crystal; symmetry; functional; calculated electronic band gap [eV]; measured
triclinic Ag2RuO2(AsO4); P-1; DFT (PBEsol); 0.12; -
monoclinic CoMn2OsO6; P21/c; r2SCAN+U; 0.00; -
SrSiF6; R-3m; hybrid DFT (HSE06); 9.93; -
tetragonal LiCrF4; I41md; DFT (PBE); 1.74; -
tetragonal Co2Si5O12; I-4; r2SCAN+U; 3.73; -
monoclinic VO2; P21/c; DFT (r2SCAN); 0.15; optical gap 0.62 eV (monoclinic, semiconducting phase, just below the 340 K transition, optical measurements)
monoclinic Sc5Mn3Fe2Ni20; C2; DFT (r2SCAN); 0.00; -
NaAgS; C2/m; hybrid DFT (HSE06); 1.51; -